Simulation summary

We ran DD-PBE0 on HSE06 geometries on S_O-W_Hf in baddeleyite-type hafnium oxide (charge +1, spin 1/2, on the O site with 4 Hf at a mean 2.20 Å, about C1 symmetry, nucleus: Hf with 7 O at 2.03 to 2.25 Å, 3.27 Å from the atom with the most spin, mean of 2 alike) and found that its Voronoi spin population of the atom is 0.006 electrons.
We ran r2SCAN on HSE06 geometries on the point defect Li_Ga in zincblende gallium phosphide (charge -1, spin 1/2, about C3v symmetry, nucleus: Ga with 4 P at 2.36 to 2.37 Å, 4.39 Å from the atom with the most spin, mean of 3 alike) and found that its Voronoi spin population of the atom is -0.001 electrons.
When the point defect Fe_Y in bixbyite yttrium oxide (charge +2, spin 3/2, on the Y site with 6 O at a mean 2.28 Å, about S6 symmetry, nucleus: Fe with 6 O at 1.94 Å, part of the defect and with the most spin) is calculated with PBEsol on HSE06 geometries, the Voronoi spin population of the atom is 2.524 electrons.
When Cl_C-Si_C in 4H-silicon carbide (4H polytype, charge +2, spin 1/2, on the hexagonal site of C and the quasi-cubic site of C, about Cs symmetry, nucleus: C with 4 Si at 1.87 to 1.89 Å, 4.38 Å from the atom with the most spin) is calculated with r2SCAN on HSE06 geometries, the Voronoi spin population of the atom is 0.017 electrons.
When Sc_Zr-v_O in m-zirconia (charge +2, spin 1/2, on the O site with 3 Zr at a mean 2.09 Å, about C1 symmetry, nucleus: Sc with 6 O at 2.04 to 2.17 Å, part of the defect, 2.17 Å from the atom with the most spin) is calculated with HSE06, the Voronoi spin population of the atom is -0.010 electrons, the s-projected spin magnetization within the atom's PAW sphere is -0.001 electrons, the N_p↑ − N_p↓ in the atom's PAW sphere is -0.001 electrons and the N_d↑ − N_d↓ in the atom's PAW sphere is -0.010 electrons.
When P_Si-P_Si in sinoite (disilicon dinitride oxide) (charge +1, spin 1/2, about C1 symmetry, nucleus: P with 3 N at 1.66 to 1.67 Å, part of the defect and with the most spin) is calculated with DD-PBE0 on HSE06 geometries (remark: this charge is never the stable one), the Voronoi spin population of the atom is 0.477 electrons.
We ran HSE06 on La_Hf-Y_Hf in hafnium silicate (space group I41/amd) (charge 0, spin 1, about C1 symmetry, nucleus: Si with 4 O at 1.60 to 1.62 Å, 6.25 Å from the atom with the most spin) (remark: the defect's images may have set the spin's place) and found that its Voronoi spin population of the atom is -0.019 electrons, its s-projected spin magnetization within the atom's PAW sphere is -0.004 electrons, its N_p↑ − N_p↓ in the atom's PAW sphere is -0.011 electrons and its N_d↑ − N_d↓ in the atom's PAW sphere is -0.005 electrons.
When the point defect Ru_Ge in germanium-I (at the measured lattice, charge -1, spin 1/2, about C3v symmetry, nucleus: Ru with 4 Ge at 2.34 to 2.37 Å, part of the defect and with the most spin) is calculated with HSE06 (remark: sensitive to the k-mesh), the Voronoi spin population of the atom is 0.427 electrons, the s-projected spin magnetization within the atom's PAW sphere is 0.002 electrons, the N_p↑ − N_p↓ in the atom's PAW sphere is 0.023 electrons, the N_d↑ − N_d↓ in the atom's PAW sphere is 0.289 electrons and the f-electron spin density integrated over the atomic PAW sphere is -0.001 electrons.
We ran r2SCAN on HSE06 geometries on Mg_Al-Y_Al in wurtzite aluminum nitride (charge 0, spin 1/2, about Cs symmetry, nucleus: Y with 5 N at 2.14 to 2.81 Å, part of the defect, 2.17 Å from the atom with the most spin) and found that its Voronoi spin population of the atom is 0.044 electrons.
We ran DD-PBE0 on HSE06 geometries on the point defect Se_C in diamond (carbon) (charge -1, spin 1/2, about Cs symmetry, nucleus: Se with 4 C at 1.84 to 1.87 Å, part of the defect and with the most spin) (remark: this charge is never the stable one; probably depends on the cell's size) and found that its Voronoi spin population of the atom is 0.201 electrons.
We ran PBEsol on HSE06 geometries on the point defect H_i in zincblende indium phosphide (charge 0, spin 1/2, about C3v symmetry, nucleus: In with 4 P at 2.54 to 2.57 Å and 1 H at 2.77 Å, 4.22 Å from the atom with the most spin, mean of 3 alike) (remark: this charge is never the stable one) and found that its Voronoi spin population of the atom is 0.015 electrons.
We ran r2SCAN on HSE06 geometries on C_O-C_O in HZO (space group Pc) (polar orthorhombic phase, Hf and Zr in alternate (001) planes, charge +1, spin 1/2, on the O site with 2 Hf and 2 Zr at a mean 2.19 Å and the O site with 2 Hf and 2 Zr at a mean 2.19 Å, about C1 symmetry, nucleus: Zr with 5 O at 2.04 to 2.25 Å and 2 C at 2.24 to 2.27 Å, 2.24 Å from the atom with the most spin) (remark: this charge is never the stable one) and found that its Voronoi spin population of the atom is 0.144 electrons.
We ran DD-PBE0 on HSE06 geometries on Bi_Si-v_Si in silicon-I (charge 0, spin 1/2, about Cs symmetry, nucleus: Si with 4 Si at 2.36 Å, 6.66 Å from the atom with the most spin) (remark: the ground state is unsure; may be spin-contaminated) and found that its Voronoi spin population of the atom is -0.026 electrons.
We ran r2SCAN on HSE06 geometries on the point defect Au_Ga in zincblende gallium arsenide (space group F-43m) (charge 0, spin 1, about C3v symmetry, nucleus: Ga with 4 As at 2.43 to 2.45 Å, 4.12 Å from the atom with the most spin, mean of 3 alike) (remark: the ground state is unsure; sensitive to the k-mesh) and found that its Voronoi spin population of the atom is 0.001 electrons.
We ran PBEsol on HSE06 geometries on the point defect Bi_Sn in cassiterite (tin dioxide) (charge 0, spin 1/2, about D2h symmetry, nucleus: Sn with 6 O at 2.04 to 2.07 Å, 3.76 Å from the atom with the most spin, mean of 4 alike) and found that its Voronoi spin population of the atom is 0.004 electrons.
When As_N-P_N in wurtzite gallium nitride (charge +1, spin 1/2, about C1 symmetry, nucleus: P with 4 Ga at 2.23 to 2.28 Å, part of the defect, 3.0 Å from the atom with the most spin) is calculated with PBEsol on HSE06 geometries, the Voronoi spin population of the atom is 0.226 electrons.